Calculated properties

compound & space group & functional & remark & result \\
\hline
AsLa₆Si₂Te₃ & C2/m, No. 12 & r2SCAN+rVV10 & - & elastic constant (C46) -9.0 GPa \\
CaPt4Au & F-43m & r²SCAN & - & elastic constant (C11) 222 GPa; elastic constant (C12) 140 GPa; elastic constant (C44) 75.5 GPa \\
Bi₂MgO₆Pt & P2₁/c, No. 14 & r²SCAN & - & elastic constant (C11) 203 GPa; elastic constant (C12) 76.4 GPa; elastic constant (C13) 51.2 GPa; elastic constant (C22) 158 GPa; elastic constant (C23) 67.0 GPa; elastic constant (C33) 179 GPa \\
HfP₄Y₃ & Cmmm, No. 65 & r²SCAN & - & elastic constant (C44) 57.7 GPa; elastic constant (C55) 106 GPa; elastic constant (C66) 58.5 GPa \\
CaGa₄S₇ & Pmn2₁, No. 31 & r²SCAN & - & elastic constant (C11) 51.0 GPa; elastic constant (C12) 13.6 GPa; elastic constant (C13) 7.0 GPa; elastic constant (C22) 60.1 GPa; elastic constant (C23) 0.9 GPa; elastic constant (C33) 53.7 GPa \\
Ca₃Na₂O₁₆Si₆ & P1̄, No. 2 & r²SCAN & - & elastic constant (C24) -11.0 GPa; elastic constant (C25) -0.1 GPa; elastic constant (C26) 9.0 GPa; elastic constant (C34) -2.1 GPa; elastic constant (C35) 2.1 GPa; elastic constant (C36) -2.1 GPa \\
O₂₃Pb₈Ti₈ & Pm, No. 6 & r2SCAN+U & - & elastic constant (C44) 76.1 GPa; elastic constant (C55) 33.1 GPa; elastic constant (C66) 71.3 GPa; elastic constant (C15) -53.5 GPa; elastic constant (C25) -16.9 GPa; elastic constant (C35) -46.8 GPa \\
F₇IrLa & P2₁/c, No. 14 & r²SCAN & - & elastic constant (C11) 78.8 GPa; elastic constant (C12) 23.4 GPa; elastic constant (C13) 38.5 GPa; elastic constant (C22) 40.0 GPa; elastic constant (C23) 32.6 GPa; elastic constant (C33) 71.5 GPa \\
Ba3ZrIr2O9 & P63/mmc & r²SCAN & - & elastic constant (C11) 247 GPa; elastic constant (C12) 93.1 GPa; elastic constant (C13) 104 GPa; elastic constant (C33) 289 GPa; elastic constant (C44) 64.0 GPa \\
ZrPt7Ge2 & I4/mmm & r²SCAN & - & elastic constant (C11) 300 GPa; elastic constant (C12) 189 GPa; elastic constant (C13) 167 GPa; elastic constant (C33) 271 GPa; elastic constant (C44) 74.1 GPa; elastic constant (C66) 115 GPa \\
Cr₆MnV₂ & C2/m, No. 12 & r²SCAN & - & elastic constant (C11) 261 GPa; elastic constant (C12) 35.3 GPa; elastic constant (C13) 44.9 GPa; elastic constant (C22) 275 GPa; elastic constant (C23) 21.9 GPa; elastic constant (C33) 270 GPa \\
Zr3AuC & Cmcm & r²SCAN & - & elastic constant (C44) 70.2 GPa; elastic constant (C55) 83.4 GPa; elastic constant (C66) 66.0 GPa \\
Ca4Zn2In & R-3m & r²SCAN & - & elastic constant (C11) 49.6 GPa; elastic constant (C12) 26.0 GPa; elastic constant (C13) 10.9 GPa; elastic constant (C33) 52.5 GPa; elastic constant (C44) 16.4 GPa; elastic constant (C14) -3.6 GPa \\
Se₆Sn₄Sr & P1, No. 1 & r2SCAN+rVV10 & - & elastic constant (C24) -0.5 GPa; elastic constant (C25) 1.2 GPa; elastic constant (C26) 1.6 GPa; elastic constant (C34) -11.6 GPa; elastic constant (C35) -0.1 GPa; elastic constant (C36) 0.1 GPa \\
Ag2NiFeF7 & Imma & r2SCAN+U & - & elastic constant (C11) 145 GPa; elastic constant (C12) 73.9 GPa; elastic constant (C13) 57.0 GPa; elastic constant (C22) 119 GPa; elastic constant (C23) 68.9 GPa; elastic constant (C33) 108 GPa \\
Ge₄Ni₄Sc₂Zr & Immm, No. 71 & r²SCAN & - & elastic constant (C11) 259 GPa; elastic constant (C12) 101 GPa; elastic constant (C13) 82.9 GPa; elastic constant (C22) 268 GPa; elastic constant (C23) 75.4 GPa; elastic constant (C33) 287 GPa \\
Bi₃Cl₄GdO₄ & Pmm2, No. 25 & r2SCAN+rVV10 & - & elastic constant (C44) 31.4 GPa; elastic constant (C55) 32.8 GPa; elastic constant (C66) 65.7 GPa \\
AgBa₂O₆Te & I4/m, No. 87 & r²SCAN & - & elastic constant (C11) 199 GPa; elastic constant (C12) 78.8 GPa; elastic constant (C13) 80.6 GPa; elastic constant (C33) 122 GPa; elastic constant (C44) 31.7 GPa; elastic constant (C66) 46.4 GPa \\
CaO₄Se & Cmce, No. 64 & r²SCAN & - & elastic constant (C11) 146 GPa; elastic constant (C12) 17.4 GPa; elastic constant (C13) 43.1 GPa; elastic constant (C22) 131 GPa; elastic constant (C23) 36.0 GPa; elastic constant (C33) 146 GPa \\
CFe₂Si₂Tb₂ & C2/m, No. 12 & r²SCAN & - & elastic constant (C44) 101 GPa; elastic constant (C55) 66.0 GPa; elastic constant (C66) 76.6 GPa; elastic constant (C15) 15.7 GPa; elastic constant (C25) 3.6 GPa; elastic constant (C35) -25.3 GPa \\
InNi₄Y₄ & C2/m, No. 12 & r²SCAN & - & elastic constant (C46) 3.2 GPa \\
CrRhAl5 & P4/mmm & r²SCAN & - & elastic constant (C11) 208 GPa; elastic constant (C12) 35.8 GPa; elastic constant (C13) 86.9 GPa; elastic constant (C33) 157 GPa; elastic constant (C44) 82.5 GPa; elastic constant (C66) 37.1 GPa \\
Cs2CoCl4 & Pnma & r2SCAN+U+rVV10 & - & elastic constant (C11) 32.5 GPa; elastic constant (C12) 10.8 GPa; elastic constant (C13) 9.9 GPa; elastic constant (C22) 29.3 GPa; elastic constant (C23) 9.1 GPa; elastic constant (C33) 25.8 GPa \\
ZrCuSi & I4/mmm & r²SCAN & - & elastic constant (C11) 263 GPa; elastic constant (C12) 112 GPa; elastic constant (C13) 78.6 GPa; elastic constant (C33) 300 GPa; elastic constant (C44) 90.0 GPa; elastic constant (C66) 140 GPa \\
CuFeSi₂Y & I4̄m2, No. 119 & r²SCAN & - & elastic constant (C11) 216 GPa; elastic constant (C12) 66.9 GPa; elastic constant (C13) 82.1 GPa; elastic constant (C33) 210 GPa; elastic constant (C44) 95.5 GPa; elastic constant (C66) 78.6 GPa \\
Fe₂NiO₈P₂ & P2₁, No. 4 & r2SCAN+U & - & elastic constant (C44) 61.5 GPa; elastic constant (C55) 50.3 GPa; elastic constant (C66) 42.5 GPa; elastic constant (C15) -25.3 GPa; elastic constant (C25) -15.5 GPa; elastic constant (C35) -16.6 GPa \\
GaMn₅Se₈ & F4̄3m, No. 216 & r²SCAN & - & elastic constant (C11) 74.6 GPa; elastic constant (C12) 58.2 GPa; elastic constant (C44) 31.1 GPa \\
CaTi2Al20 & Fd-3m & r²SCAN & - & elastic constant (C11) 147 GPa; elastic constant (C12) 61.9 GPa; elastic constant (C44) 72.0 GPa \\
Br₉K₂Nb₃ & C2/m, No. 12 & r2SCAN+rVV10 & elastically unstable & elastic constant (C11) 29.6 GPa; elastic constant (C12) 22.5 GPa; elastic constant (C13) 9.2 GPa; elastic constant (C22) 26.6 GPa; elastic constant (C23) 4.7 GPa; elastic constant (C33) 35.0 GPa \\
Ag₇F₁₂V & R3̄, No. 148 & r²SCAN & - & elastic constant (C11) 67.0 GPa; elastic constant (C12) 51.1 GPa; elastic constant (C13) 32.3 GPa; elastic constant (C33) 41.9 GPa; elastic constant (C44) 1.0 GPa; elastic constant (C14) 0.1 GPa \\
AgGaSeTe & I2₁2₁2₁, No. 24 & r2SCAN+rVV10 & - & elastic constant (C44) 19.9 GPa; elastic constant (C55) 16.9 GPa; elastic constant (C66) 24.8 GPa \\
C₄H₂KN₃O & P2₁/c, No. 14 & r2SCAN+rVV10 & - & elastic constant (C11) 50.6 GPa; elastic constant (C12) 13.6 GPa; elastic constant (C13) 18.7 GPa; elastic constant (C22) 24.4 GPa; elastic constant (C23) 16.5 GPa; elastic constant (C33) 31.1 GPa \\